DFT results

MACE-MPA-0 (machine-learned potential) run on TiIr (space group Pmma) finished: minimum optical phonon frequency ω_min at the Γ point (imaginary modes negative) = 77.80 1/cm
PET-OMat-S (machine-learned potential) run on AgBaLiSe4V (space group I-4) finished: minimum optical phonon frequency ω_min at the Γ point (imaginary modes negative) = 23.90 1/cm